awaruite (FeNi3), In substitutional on Ni (In_Ni), doped with 16.7% indium; MS-PBEl; near-Fermi-level density of states (DOS, window half-width ≈ 0.4 eV): 0.847 states/eV per atom; spin polarization near the Fermi level: -63.17 %; total spin magnetic moment of the cell: 9.21 Bohr magnetons; maximum spin magnetic moment on a single atom: 2.981 Bohr magnetons
Hf6NbC7 [R-3m], neutral N interstitial, 42-atom cell; DFT-r2SCAN; maximum host-atom displacement: 0.584 Å
ordered Cs0.5Rb0.5SbS2 (100) surface [C2], 11.8 Å thick film; DFT-PBEsol; specific surface energy: 0.21 J/m^2
CdF2 [P4_2/mnm], In substitutional on Cd (In_Cd), 1 of 8 replaced; vdW-DF2 (remark: doubtful: it includes the strain energy of another functional's geometry); substitutional energy: 0.31 eV
P3S4Y8 [C2/m]; LAK; near-Fermi-level density of states (DOS, window half-width ≈ 0.4 eV): 0.352 states/eV per atom
AsAuBi2 [R3m], Sn substitutional on Bi (Sn_Bi) (site 1 of 2), doped with 25% tin; DFT-r2SCAN; near-Fermi-level density of states (DOS, window half-width ≈ 0.4 eV): 0.418 states/eV per atom
ordered CdS0.6Se0.4 [Immm], neutral Se vacancy (V_Se), 30-atom host supercell, chemical potentials taken from the elemental phases; DFT-PBEsol; formation enthalpy: 1.74 eV
Nb2S5SeW [Cm]; r²SCAN+D3(BJ); formation enthalpy: -1.12 eV per atom